formula & space group & system & theory & result \\
\hline
LaY3 & P-6m2 & - & PBEsol & softest optical mode frequency at q = 0 (negative if unstable) 46.81 cm⁻¹ \\
Sr2TiNbO6 & I4/m & - & PBEsol & softest optical mode frequency at q = 0 (negative if unstable) 21.48 cm⁻¹ \\
YAu2In2 & I4/mmm & - & PBEsol & softest optical mode frequency at q = 0 (negative if unstable) 40.12 cm⁻¹ \\
lithia (Li2O) & P4_2/mnm & ε_[100] = -0.75%, uniaxial & PBEsol & softest optical mode frequency at q = 0 (negative if unstable) 150.2 cm⁻¹; orientation-averaged phonon thermal conductivity at room temperature 18.78 W/m-K; in-plane (⊥ c) lattice thermal conductivity at room temperature 15.20 W/m-K; phonon thermal conductivity along the c-axis at room temperature 25.93 W/m-K; average lattice thermal conductivity of the isotopically pure crystal at room temperature 19.36 W/m-K \\
Rb2H2SSe & Pm & - & r2SCAN & softest optical mode frequency at q = 0 (negative if unstable) 32.08 cm⁻¹; relative permittivity εr (electronic contribution, averaged over directions) 2.749; n_avg (long-wavelength limit, mean over directions) 1.658 \\
BeCu2I4 & I-42m & - & PBEsol & softest optical mode frequency at q = 0 (negative if unstable) 52.56 cm⁻¹; relative permittivity εr (electronic contribution, averaged over directions) 5.495; n_avg (long-wavelength limit, mean over directions) 2.344; optical anisotropy Δn (ne − no) -0.007 \\
CuPb2As3 & Cc & +1.5% (010) biaxial strain & PET-MAD-S 1.6 (machine-learned potential) & softest optical mode frequency at q = 0 (negative if unstable) 37.04 cm⁻¹ \\
CsK2RhCl6 & R-3 & P = 6 GPa & PBEsol & softest optical mode frequency at q = 0 (negative if unstable) 22.14 cm⁻¹ \\